DFT results

According to r2SCAN+rVV10, a film of Ta(110) on AlF3(11−20) (remark: this method failed a lab check: a work of adhesion's change between two substrates) has a work of separation of 0.74 J/m², a work of adhesion (at most twice the metal's surface energy) of 0.74 J/m² and a contact angle of 138 degrees.
According to r2SCAN+rVV10, cubic Na(100) grown on tetragonal Zr9S2(001) has a work of separation of 1.28 J/m², a shortest distance across of 3.31 Å and a contact potential of -0.94 eV.
At the r2SCAN+rVV10 level, P6/mmm HfB2(10-11) on I4/mcm Hf2Si(001) shows a work of separation of 4.43 J/m², a shortest distance across of 2.46 Å and a contact potential of 0.06 eV.
At the r2SCAN+rVV10 level, Cu(001) on Al2O3(0001) (corundum structure) (remark: this method failed a lab check: a work of adhesion's change between two substrates) shows a work of separation of 1.26 J/m², a work of adhesion (at most twice the metal's surface energy) of 1.26 J/m² and a contact angle of 112 degrees. Experimentally, Cu on Al2O3 (α) has a work of adhesion of 0.475 J/m² (solid metal, hydrogen atmosphere, high temperature, contact angle).
According to r2SCAN+rVV10, cubic HfRu(111) grown on orthorhombic Sb2Se3(100) (remark: this method failed a lab check: work of separation) has a work of separation of 2.67 J/m².
At the r2SCAN+rVV10 level, cubic LiGa(111) grown on hexagonal Y5Ge3(0001) shows a work of separation of 1.73 J/m², a shortest distance across of 2.68 Å and a contact potential of 0.52 eV.
At the r2SCAN+rVV10 level, monoclinic SrNb2O6(101) grown on hexagonal CdSe(10-10) shows a work of separation of 0.49 J/m², a shortest distance across of 2.26 Å and an interface dipole of -0.45 eV.
According to r2SCAN+rVV10, a film of Al(001) on TaSi2(10−11) has a work of separation of 2.58 J/m², a work of adhesion (at most twice the metal's surface energy) of 2.39 J/m², a contact angle of 0 degrees and a spacing of 1.44 Å.
According to r2SCAN+rVV10, C2/c Y2SiO5(20-1) on P63/mmc WSe2(0001) has a work of separation of 0.38 J/m², a shortest distance across of 2.78 Å and an interface dipole of 0.09 eV.
At the r2SCAN+rVV10 level, Sb(0001) on Pb-ended PbTiO3(100) (tetragonal perovskite structure) (remark: this method failed a lab check: a work of adhesion's change between two substrates) shows a work of separation of 0.28 J/m², a work of adhesion (at most twice the metal's surface energy) of 0.28 J/m² and a contact angle of 94 degrees.
According to r2SCAN+rVV10, orthorhombic YGe3(010) grown on tetragonal TiAl(110) has a work of separation of 3.51 J/m², a shortest distance across of 2.68 Å and a contact potential of 0.81 eV.
According to r2SCAN+rVV10, rhombohedral NaYS2(0001) grown on rhombohedral KErTe2(0001) has a work of separation of 0.90 J/m², a shortest distance across of 3.00 Å and an interface dipole of 0.18 eV.